DFT results

HSE06+D3(BJ) run on Sb3Al2GaP2As4 (Cm, monoclinic) (remark: doubtful: it includes the strain energy of another functional's geometry) finished: ΔH_mix relative to Sb3Ga3P2As4 (Cm) and Sb3Al3P2As4 (Cm) = 2.388 meV atom⁻¹